Computed values

Q: What does a search for surface states (r2SCAN) give for dolomite-type MgSn(BO₃)₂ (face: (0 0 1))?
A: The calculated part of the energy gap E_g taken up by surface states is 0.87 eV, the calculated energy by which filled surface states extend into the bandgap is 0.62 eV and the calculated band gap narrowing due to unoccupied surface states is 0.24 eV.

Task: estimate the a search for surface states (r2SCAN) result for tetragonal Cu₂GaBSe₄ (#82) (face: (1 0 1)).
Answer: calculated part of the energy gap E_g taken up by surface states 0.00 eV, calculated energy by which filled surface states extend into the bandgap 0.00 eV and calculated band gap narrowing due to unoccupied surface states 0.00 eV

Task: estimate the a search for surface states (r2SCAN) result for sinoite (disilicon dinitride oxide) (face: (1 0 0)).
Answer: calculated part of the energy gap E_g taken up by surface states 2.95 eV, calculated energy by which filled surface states extend into the bandgap 1.89 eV and calculated band gap narrowing due to unoccupied surface states 1.06 eV

Task: estimate the a search for surface states (r2SCAN) result for MgAl2GeN4 (Pc).
Answer: calculated part of the energy gap E_g taken up by surface states 1.09 eV, calculated energy by which filled surface states extend into the bandgap 0.51 eV and calculated band gap narrowing due to unoccupied surface states 0.58 eV

Task: estimate the a search for surface states (r2SCAN) result for CuCdAlS3 (C2221) (remark: may differ on a face or cut of like energy).
Answer: calculated part of the energy gap E_g taken up by surface states 0.00 eV, calculated energy by which filled surface states extend into the bandgap 0.00 eV and calculated band gap narrowing due to unoccupied surface states 0.00 eV

Q: What does a search for surface states (r2SCAN+rVV10) give for Cu2MgSiTe4 (I-42m) (face: (1 0 2))?
A: The calculated part of the energy gap E_g taken up by surface states is 0.72 eV, the calculated energy by which filled surface states extend into the bandgap is 0.00 eV and the calculated band gap narrowing due to unoccupied surface states is 0.72 eV.

Task: estimate the a search for surface states (r2SCAN) result for ilmenite-type ZnSnO3 (R-3).
Answer: calculated part of the energy gap E_g taken up by surface states 0.01 eV, calculated energy by which filled surface states extend into the bandgap 0.01 eV and calculated band gap narrowing due to unoccupied surface states 0.00 eV

Q: What does a search for surface states (r2SCAN+rVV10) give for Cu2MgSiS4 (Pmn21) (face: (0 1 0), atoms: as cut)?
A: The calculated part of the energy gap E_g taken up by surface states is 0.24 eV, the calculated energy by which filled surface states extend into the bandgap is 0.00 eV and the calculated band gap narrowing due to unoccupied surface states is 0.23 eV.

Task: estimate the a search for surface states (r2SCAN) result for rhombohedral magnesium metastannate (#161).
Answer: calculated part of the energy gap E_g taken up by surface states 1.45 eV, calculated energy by which filled surface states extend into the bandgap 1.25 eV and calculated band gap narrowing due to unoccupied surface states 0.20 eV

Task: estimate the a search for surface states (r2SCAN) result for monoclinic InTa₃O₉ (#15) (face: (1 0 -1)).
Answer: calculated part of the energy gap E_g taken up by surface states 0.33 eV, calculated energy by which filled surface states extend into the bandgap 0.27 eV and calculated band gap narrowing due to unoccupied surface states 0.07 eV

Q: What does a search for surface states (r2SCAN) give for tetragonal MgZrN₂ (#141) (face: (1 0 0), atoms: as cut)?
A: The calculated part of the energy gap E_g taken up by surface states is 0.11 eV, the calculated energy by which filled surface states extend into the bandgap is 0.11 eV and the calculated band gap narrowing due to unoccupied surface states is 0.00 eV.

Task: estimate the a search for surface states (r2SCAN) result for Mg4Mo2O9 (P-3c1) (remark: the crystal distorts in a learned potential).
Answer: calculated part of the energy gap E_g taken up by surface states 0.11 eV, calculated energy by which filled surface states extend into the bandgap 0.00 eV and calculated band gap narrowing due to unoccupied surface states 0.11 eV

Task: estimate the a search for surface states (r2SCAN) result for tetragonal ordered CdTe₀.₂S₀.₈ (#82) (remark: may differ on a face or cut of like energy).
Answer: calculated part of the energy gap E_g taken up by surface states 0.01 eV, calculated energy by which filled surface states extend into the bandgap 0.01 eV and calculated band gap narrowing due to unoccupied surface states 0.00 eV

Q: What does a search for surface states (r2SCAN) give for orthorhombic Lu₃SbO₇ (#63) (face: (0 1 0))?
A: The calculated part of the energy gap E_g taken up by surface states is 0.67 eV, the calculated energy by which filled surface states extend into the bandgap is 0.50 eV and the calculated band gap narrowing due to unoccupied surface states is 0.16 eV.